compound	space group	system	theory	remark	result
1T-TaS2	P-3m1	In substituting for Ta, 1 in 9	optB86b-vdW	-	near-Fermi-level density of states (DOS, window half-width ≈ 0.4 eV) 0.440 states/eV per atom
HgBeS₂	I-42d	-	TASK	-	hole eff. mass (directional harmonic avg.) 0.635 m_0
Sc3Ru2Cu	P4/mmm	-	LDA	doubtful: it includes the strain energy of another functional's geometry	formation energy from the elements -0.49 eV atom⁻¹
MnCo₄AgTe₇Se	R3m	-	MACE-MPA-0 (machine-learned potential)	-	polycrystalline transverse sound velocity 1.871 km s⁻¹; Debye temperature from elastic wave velocities 220.3 K
Mg2Zn3Te5	I-4m2	(100) surface, 6.6 Å film	HSE06	-	mean nearest-neighbour distance 2.657 Å; distance between the top and bottom atomic planes of the slab 4.789 Å; shortest interatomic distance 2.610 Å
Co₃Nb₄	P6/mmm	-	SOGGA	-	mean atomic volume 14.0 A^3/atom
(10-10) TaTi₅ surface	P-62m	film thickness 4.3 Å	PBEsol	-	mean nearest-neighbour distance 2.707 Å; distance between the top and bottom atomic planes of the slab 2.769 Å; shortest interatomic distance 2.701 Å
(100) GaNi₂AgF₈ surface	Cmmm	film thickness 10.0 Å	PBEsol+DMFT	-	max. long-lived d moment (PM state) 1.948 Bohr magnetons; instantaneous d-shell moment (maximum over sites) 1.962 Bohr magnetons